{"compound": "Li₃MgO", "space_group": "Pm3̄m, no. 221", "method": "DFT (r2SCAN)", "formation energy per atom [eV per atom]": -0.79}
{"compound": "Yb₃Ag₂HgGe₃", "space_group": "Imm2, no. 44", "method": "SevenNet-l3i5 (machine-learned potential)", "formation energy per atom [eV per atom]": -0.51}
{"compound": "NbCo₆Ti₅", "space_group": "Cmmm, no. 65", "method": "vdW-DF", "remark": "doubtful: it includes the strain energy of another functional's geometry", "formation energy per atom [eV per atom]": -0.33}
{"compound": "WAlF₆", "space_group": "Fm3̄m, no. 225", "method": "DFT-PBEsol", "formation energy per atom [eV per atom]": -2.47}
{"compound": "PdIrNi₂Ge₂", "space_group": "P6̄m2, no. 187", "method": "hybrid DFT (HSE06)", "formation energy per atom [eV per atom]": -0.28}
{"compound": "cubic tungsten trioxide", "measured": "formation enthalpy -843 kJ/mol (ReO3 type)", "method": "DFT-PBEsol", "formation energy per atom [eV per atom]": -2.16}
{"compound": "Cr₂Pd₃Pt₅", "space_group": "Pm, no. 6", "system": "in the ferromagnetic phase", "method": "OFR2", "formation energy per atom [eV per atom]": -0.13}
{"compound": "In₂Zn₂O₅", "space_group": "P3̄m1, no. 164", "method": "rev-vdW-DF2", "formation energy per atom [eV per atom]": -1.46}
{"compound": "Ca₄CdPb₂", "space_group": "R3̄m, no. 166", "method": "DFT (r2SCAN)", "formation energy per atom [eV per atom]": -0.63}
{"compound": "Al2InGaSe2S2", "space_group": "P1", "method": "vdW-DF-C09", "remark": "doubtful: it includes the strain energy of another functional's geometry", "formation energy per atom [eV per atom]": -0.69}
{"compound": "Cu₃IrZn₈", "space_group": "Pm3̄m, no. 221", "method": "PET-OMat-S (machine-learned potential)", "formation energy per atom [eV per atom]": 0.06}
{"compound": "RuNiAl2", "space_group": "P4/mmm", "method": "MACE-MPA-0 (machine-learned potential)", "formation energy per atom [eV per atom]": -0.70}
{"compound": "Sr₂Pd₃AgBi₄", "space_group": "P4̄m2, no. 115", "method": "LDA+SOC", "remark": "doubtful: it includes the strain energy of another functional's geometry", "formation energy per atom [eV per atom]": -0.49}
{"compound": "Y₄P₃Bi", "space_group": "Pm3̄m, no. 221", "method": "SOGGA11", "formation energy per atom [eV per atom]": -1.65}
{"compound": "Ga₂B₂N₃P", "space_group": "R3m, no. 160", "method": "r2SCAN+rVV10", "formation energy per atom [eV per atom]": -0.48}
{"compound": "Ag₂CdBr₂I₂", "space_group": "P1, no. 1", "method": "r2SCAN+SOC", "formation energy per atom [eV per atom]": -0.69}